DFT results

## Pd₂S₄U in C2/c, monoclinic, neutral sulfur-on-palladium antisite defect, 28 atoms per supercell
GGA-PBEsol results
mean outward shift of the defect site's first shell of neighbours: -0.022 Å
largest shift of a host atom: 0.128 Å

## Sr3Al2MoO9 in P-3m1, neutral O vacancy (next to 1 Al and 1 Mo), 45-atom cell
r²SCAN results
mean outward shift of the defect site's first shell of neighbours: 0.164 Å
largest shift of a host atom: 0.274 Å

## Y$_2$Ge$_3$ in #71, neutral yttrium monovacancy, 25-atom supercell
GGA-PBEsol results
mean outward shift of the defect site's first shell of neighbours: -0.043 Å
largest shift of a host atom: 0.251 Å

## MnFe$_4$CoNi$_2$ in #10, neutral cobalt antisite on the iron site (next to 4 Fe, 4 Mn and 4 Ni), 32-atom supercell
GGA-PBEsol results
remark: doubtful
mean outward shift of the defect site's first shell of neighbours: -0.005 Å
largest shift of a host atom: 0.009 Å

## Zr2TiPtSi4 in Pm, neutral Zr vacancy (15-fold site), 32-atom cell
r²SCAN results
mean outward shift of the defect site's first shell of neighbours: -0.037 Å
largest shift of a host atom: 0.308 Å

## PtNi3Zn4 in Pmmm, neutral Ni vacancy (next to 2 Ni, 2 Pt and 8 Zn), 32-atom cell
r²SCAN results
mean outward shift of the defect site's first shell of neighbours: -0.011 Å
largest shift of a host atom: 0.062 Å

## Cd$_7$HgS$_6$Te$_2$ in #156, neutral cadmium monovacancy (site 4 of 7), 48-atom supercell
r²SCAN results
mean outward shift of the defect site's first shell of neighbours: -0.324 Å
largest shift of a host atom: 0.372 Å

## Sn5HgSe6 in C2/m, neutral Sn vacancy (site 3 of 3), 36-atom cell
r²SCAN results
mean outward shift of the defect site's first shell of neighbours: 0.191 Å
largest shift of a host atom: 0.547 Å

## CuN3C3H4Cl in P-1, neutral Cu-on-C antisite (site 1 of 3), 24-atom cell
rVV10 results
remark: doubtful: the result may have an error that comes from the set-up or the analysis
mean outward shift of the defect site's first shell of neighbours: 0.712 Å

## Cd2SnO4 in C2/m, neutral Cd vacancy, 28-atom cell
GGA-PBEsol results
mean outward shift of the defect site's first shell of neighbours: 0.198 Å
largest shift of a host atom: 0.632 Å

## MgCdZn$_2$O$_4$ in #111, neutral zinc antisite on the magnesium site, 32-atom supercell
r²SCAN results
mean outward shift of the defect site's first shell of neighbours: 0.009 Å
largest shift of a host atom: 0.015 Å

## Au$_3$InGaSn in #11, neutral gold monovacancy (next to 3 Au, 3 Ga, 3 In and 1 Sn), 24-atom supercell
r²SCAN results
mean outward shift of the defect site's first shell of neighbours: -0.054 Å
largest shift of a host atom: 0.221 Å

## La$_4$N$_2$O$_3$ in #12, neutral lanthanum monovacancy (6-fold site), 45-atom supercell
r²SCAN results
mean outward shift of the defect site's first shell of neighbours: 0.317 Å
largest shift of a host atom: 0.384 Å

## V2OF4 in P-1, neutral O vacancy, 28-atom cell
HSE results
mean outward shift of the defect site's first shell of neighbours: 0.207 Å
largest shift of a host atom: 0.227 Å

## BaSrAu$_4$ in #191, neutral strontium antisite on the barium site, 24-atom supercell
r²SCAN results
mean outward shift of the defect site's first shell of neighbours: -0.040 Å
largest shift of a host atom: 0.055 Å

## Hf$_3$Zr$_3$CN$_5$ in #25, neutral nitrogen monovacancy (site 4 of 5), 24-atom supercell
r²SCAN results
mean outward shift of the defect site's first shell of neighbours: 0.052 Å
largest shift of a host atom: 0.057 Å

## Ag2CuSn in P4/mmm, neutral Cu vacancy, 32-atom cell
r²SCAN results
mean outward shift of the defect site's first shell of neighbours: 0.007 Å
largest shift of a host atom: 0.059 Å

## In2TeSe in P3m1, neutral In vacancy (site 3 of 4), 32-atom cell
r2SCAN+D3(BJ) results
mean outward shift of the defect site's first shell of neighbours: -0.592 Å
largest shift of a host atom: 1.095 Å

## Mg$_3$TiTa$_3$N$_8$ in #166, neutral nitrogen monovacancy (6-fold site), 30-atom supercell
r²SCAN results
mean outward shift of the defect site's first shell of neighbours: 0.022 Å
largest shift of a host atom: 0.036 Å

## ScPt$_3$Ga$_3$ in #148, neutral scandium monovacancy, 28-atom supercell
r²SCAN results
mean outward shift of the defect site's first shell of neighbours: -0.080 Å
largest shift of a host atom: 0.194 Å

## RhCu in #141, neutral copper antisite on the rhodium site, 32-atom supercell
r²SCAN results
mean outward shift of the defect site's first shell of neighbours: -0.015 Å
largest shift of a host atom: 0.046 Å

## Y$_3$O$_4$Cl in #63, neutral chlorine monovacancy, 32-atom supercell
r²SCAN results
mean outward shift of the defect site's first shell of neighbours: 0.000 Å
largest shift of a host atom: 0.056 Å

## Au3Ag7Zn in P3, neutral Zn-on-Ag antisite (next to 9 Ag and 3 Au), 33-atom cell
r²SCAN results
mean outward shift of the defect site's first shell of neighbours: -0.029 Å
largest shift of a host atom: 0.052 Å

## Pt$_9$In$_2$Bi in #123, neutral platinum antisite on the indium site, 24-atom supercell
r²SCAN results
mean outward shift of the defect site's first shell of neighbours: -0.015 Å
largest shift of a host atom: 0.141 Å